First-principles data

Q: What does PBE give for the (10-10) surface of VTaC2 [R-3m] (3.6 Å film)?
A: The surface formation energy is 2.69 J m-2.

Q: What does PBE give for As substituting for Ge in GeSi3 [P3m1] (25% As)?
A: The length of lattice vector a is 3.904 Å, the lattice parameter c is 6.396 Å, the mean dopant–neighbour distance over the 4 closest atoms is 2.455 Å and the change in average atomic volume is -0.013 %.

Q: What does PBE give for the (10-10) surface of wurtzite InP [P63mc] (3.6 Å film)?
A: The electron affinity is 3.62 eV.
When InP (F-43m) is measured, the electron affinity is 4.35 eV.

Q: What does PBE give for a (11$\bar{2}$0)-oriented surface of rhombohedral CdSnO$_{3}$ (8.2 Å film)?
A: The electron affinity is 5.58 eV.

Task: estimate the PBE+D3(BJ) result for a 2D sheet of Bi$_{2}$S$_{3}$ (bismuth sulfide).
Answer: E$_{vac}$ − E$_{VBM}$ 5.87 eV

Task: estimate the PBE result for Nb4TaN5 [Amm2].
Answer: E$_{f}$ -1.16 eV/atom

Task: estimate the RPBE result for a (110)-oriented surface of In [Im$\bar{3}$m] (10.8 Å film).
Answer: work function Φ 3.57 eV
As measured, In (tetragonal, In type, I4/mmm) has a work function of 4.08 eV.

Task: estimate the PET-OMat-S (machine-learned potential) result for a (11$\bar{2}$0)-oriented surface of Li$_{4}$CaMgSi$_{2}$ (lithium calcium magnesium silicide) [R3m] (6.7 Å film).
Answer: surface formation energy 0.68 J m-2

Q: What does PBEsol give for the (001) surface of PdSb2 [Pa-3] (13.1 Å film)?
A: The mean density of states in a window of roughly ±0.2 eV centred on E$_{F}$ is 0.347 states/eV per atom.

Q: What does LAK give for ZrSiC$_{2}$ [R3m]?
A: The CBM effective mass is 0.49 m_e.

Q: What does PBE give for a neutral missing Nb atom (v$_{Nb}$) in Li$_{2}$TaNbO$_{6}$ (lithium tantalum niobium oxide) [R3] (40-atom cell)?
A: The mean outward relaxation of the nearest neighbours around the defect is 0.291 Å and the maximum displacement of a host atom from its unrelaxed position is 0.843 Å.

Task: estimate the GFN1-xTB (tight binding) result for Co$_{3}$RuSi$_{8}$ (cobalt ruthenium silicide) [Pm$\bar{3}$m].
Answer: average volume per atom 14.4 Å3/atom

Q: What does EAM (force field) give for L10 NiPd [P4/mmm]?
A: The lowest zone-center optical phonon frequency (negative if imaginary) is 167.2 cm^-1.

Task: estimate the PBE result for a (11$\bar{2}$0)-oriented surface of intermetallic CdPb [P$\bar{6}$m2] (5.1 Å film).
Answer: work function Φ 3.73 eV

Q: What does HSE06@PBE give for a (001)-oriented surface of Pb$_{2}$P$_{2}$S$_{7}$ [C2] (7.3 Å film)?
A: The calculated lowest direct bandgap is 3.168 eV.

Q: What does PBE give for a (10$\bar{1}$0)-oriented surface of intermetallic TaAl [R$\bar{3}$m] (5.9 Å film)?
A: The surface formation energy is 1.94 J m-2.

Task: estimate the PBE result for MgCdZn$_{2}$O$_{4}$ (magnesium cadmium zinc oxide) [Pm].
Answer: average volume per atom 13.4 Å3/atom

Q: What does PBE+D3(BJ) give for a neutral missing Ge atom (v$_{Ge}$) (next to 1 Cd and 3 Ge) in CdSnGe$_{2}$Te$_{2}$ [R3m] (24-atom cell)?
A: The mean density of states in a window of roughly ±0.4 eV centred on E$_{F}$ is 0.374 states/eV per atom.

Q: What does PET-OMat-S (machine-learned potential) give for intermetallic Fe$_{4}$Ni [I4/m]?
A: The lowest zone-center optical phonon frequency (negative if imaginary) is 188.2 cm^-1.

Task: estimate the r2SCAN+D3(BJ)-ATM result for a (100)-oriented surface of ThGe$_{2}$ (thorium germanide) [Cmmm] (6.0 Å film).
Answer: mean density of states in a window of roughly ±0.2 eV centred on E$_{F}$ 0.855 states/eV per atom

Q: What does PBEsol give for Ti$_{3}$Ta$_{2}$Si$_{3}$ (titanium tantalum silicide) [Ama2]?
A: The mean density of states in a window of roughly ±0.4 eV centred on E$_{F}$ is 0.770 states/eV per atom.

Task: estimate the MACE-MPA-0+D3(BJ) (machine-learned potential) result for RbKS$_{3}$ (rubidium potassium sulfide) [Cmc2$_{1}$].
Answer: Voigt–Reuss–Hill shear modulus 9.96 GPa, Hill-averaged Young's modulus 25.59 GPa, Poisson's ratio (Hill) 0.285, longitudinal sound speed in the polycrystalline material 3.594 km/s, polycrystalline transverse sound velocity 1.970 km/s and elastic-constant Debye temperature T$_{D}$ 213.9 K

Q: What does PBE give for a slab model of the (100) surface of intermetallic Al$_{2}$Cu (about 13 Å thick, with Ni for the outermost Cu)?
A: The mean nearest-neighbor separation is 2.554 Å, the separation of the outermost nuclei along the surface normal is 11.31 Å and the distance from a substituted site to the nearest host atom in the film is 2.475 Å.

Task: estimate the PET-OMat-S (machine-learned potential) result for a neutral Ga-on-As antisite defect (Ga$_{As}$) (site 2 of 2) in Ga$_{3}$P$_{2}$As [Cm] (36-atom cell, from the pure elements).
Answer: formation energy E$_{f}$ 2.06 eV